Computed values

With PBEsol, we obtain for Co2CrMnZr2 (Cmcm) ((100) in-plane biaxial strain of -3%) a V/N of 13.3 Å3/atom.